Calculated properties

Q: What does r²SCAN+rVV10 give for t-phase ZrO₂ (space group P42/nmc) with 3.12 cation% Sc and 3.12 cation% Ta (zero pressure, one Zr₃₀ScTaO₆₄ SQS)?
A: The mass density ρ is 6.176 g/cc and the effective polar optical phonon frequency is 184 cm-1.

Task: estimate the RPBE result for the asymmetric 35.4° grain boundary (1 -4 1)/(-11 -4 5) (Σ27) in fcc Ir (remark: not checked against measurements).
Answer: interfacial energy of the grain boundary 1.81 J m⁻²

Task: estimate the rev-vdW-DF2 on r²SCAN+rVV10 geometries result for one Ar atom in glassy Si₄O₅N₂ (most stable location in one simulation box, center-to-nearest-atom distance in undisturbed glass: 3.21 Å, shortest contact: Ar···O 3.22 Å) (remark: not checked against measurements; a learned potential made the glass).
Answer: solution energy E_sol (gas-phase reference, negative = bound) -0.24 eV

Q: What does rev-vdW-DF2 give for the reaction step Ta(NH₂)F(ad) → Ta(HF)(NH)(ad) over ε-TaN(101̄1) with nitrogen termination?
A: The stretched N-H bond length in the TS geometry (bond breaking) is 2.64 Å, the length of the forming F-H bond in the transition state is 0.96 Å, the modulus of the imaginary harmonic frequency of the transition structure on a rigid slab is 228 cm-1, the net Bader charge on the adsorbate in the activated complex is 0.46 e and the zero-point energy contribution to the forward activation barrier is -0.12 eV.